First-principles data

Formula	Symmetry	System	Theory	Remark	Result
IrCs3O4	I4/mmm, tetragonal	-	HISS	-	computed E_gap (HOMO-LUMO) 2.366 eV; maximum atom-resolved spin moment 0.855 μB
Sb2AsS2	C2/m, monoclinic	Ta_Sb defect (5-fold site), 1 in every 12 substituted	r2SCAN+rVV10+SOC	-	computed E_gap (HOMO-LUMO) 0.000 eV
Ga2CaAs2	P6_3/mmc, hexagonal	Hg_Ga defect, 1 in every 28 substituted	DFT (PBEsol)	-	computed E_gap (HOMO-LUMO) 0.000 eV
ordered Sn0.25Ge0.75Te	R3m, rhombohedral	Hg_Ge defect, 1 in every 12 substituted	hybrid DFT (HSE06)	-	computed E_gap (HOMO-LUMO) 0.000 eV
SnGe2C	P-6m2	neutral Ge vacancy (next to 1 C), 32-atom cell	GAM	doubtful: the moment doesn't fit the electron count, so bands are partly filled on this k-mesh	computed E_gap (HOMO-LUMO) 0.000 eV
Ga3Al5As8	Cm	neutral As-on-Ga antisite (site 2 of 2), 64-atom cell	DD-PBE0+SOC	-	computed E_gap (HOMO-LUMO) 0.896 eV
AlFe2Mn	I4/mmm, tetragonal	W_Fe defect, 1 in every 16 substituted	BEEF-vdW	doubtful: the moment doesn't fit the electron count, so bands are partly filled on this k-mesh	computed E_gap (HOMO-LUMO) 0.000 eV
ordered InP0.625Sb0.375	Cm, monoclinic	-	MS1	-	computed E_gap (HOMO-LUMO) 0.000 eV
SnGe4Se4Te	Cm, monoclinic	neutral V_Ge defect (site 4 of 4), calculated in a cell of 30 atoms	DFT (PBEsol)	-	computed E_gap (HOMO-LUMO) 0.000 eV; computed largest eigenvalue gap in the neighborhood of the Fermi level 0.201 eV
SrTa4O11	P6322	Ir substituting for Ta (site 2 of 2), 1 in 8	hybrid DFT (HSE06)	-	computed E_gap (HOMO-LUMO) 2.233 eV; total spin moment per cell 2 μB; maximum atom-resolved spin moment 0.988 μB
Bi2Pt2HfMg	Fdd2, orthorhombic	neutral Mg_Pt defect, calculated in a cell of 24 atoms	DFT (PBEsol)	-	computed E_gap (HOMO-LUMO) 0.000 eV
OsClBr3	Cc, monoclinic	-	rVV10	-	computed E_gap (HOMO-LUMO) 0.000 eV
Bi2Sr3	R-3, rhombohedral	Te_Bi defect, 16.7% Te substitution	r2SCAN+D3(BJ)-ATM	-	computed E_gap (HOMO-LUMO) 0.042 eV
WFeO4Cl	P4/nmm, tetragonal	neutral Cl_i defect, calculated in a cell of 28 atoms	DD-RSH-CAM	not the ground state	computed E_gap (HOMO-LUMO) 2.998 eV; total spin moment per cell 19 μB; maximum atom-resolved spin moment 4.362 μB
Mo2TlO2Cl7	P-1, triclinic	-	hybrid DFT (HSE06)	-	computed E_gap (HOMO-LUMO) 2.470 eV; maximum atom-resolved spin moment 0.894 μB
TlK	Cmce, orthorhombic	neutral V_K defect (next to 4 K and 6 Tl), calculated in a cell of 24 atoms	HISS	-	computed E_gap (HOMO-LUMO) 0.000 eV; total spin moment per cell 1 μB; maximum atom-resolved spin moment 0.063 μB
Mg5CaP4	P-3m1, trigonal	neutral V_P defect (next to 7 Mg), calculated in a cell of 40 atoms	DFT (PBEsol)	-	computed E_gap (HOMO-LUMO) 0.000 eV
α-Ga2O3	R-3c	Au substituting for Ga, 1 in 16	r2SCAN+D3(BJ)-ATM	-	computed E_gap (HOMO-LUMO) 1.222 eV
beta-MoSi2	P6222	V substituting for Mo, 1 in 9	DFT (PBEsol)	-	computed E_gap (HOMO-LUMO) 0.000 eV
NbS2F2	P-1	neutral F vacancy (site 1 of 2), 30-atom cell	PBEsol0	-	computed E_gap (HOMO-LUMO) 2.203 eV; total spin moment per cell 1 μB; maximum atom-resolved spin moment 0.596 μB
In5Ga2N7	I-4m2	As substituting for N (site 1 of 4), 14.3% As	hybrid DFT (HSE06)	-	computed E_gap (HOMO-LUMO) 0.000 eV
ZnCd5S5Te	P3m1, trigonal	Tl_Cd defect (site 3 of 5), 1 in every 20 substituted	BEEF-vdW	doubtful: the moment doesn't fit the electron count, so bands are partly filled on this k-mesh	computed E_gap (HOMO-LUMO) 0.000 eV
Pd4Ba2SbS7	P1, triclinic	middle pair	optB86b-vdW	-	computed E_gap (HOMO-LUMO) 0.158 eV
Ta3S5	P1, triclinic	-	HISS	-	computed E_gap (HOMO-LUMO) 0.132 eV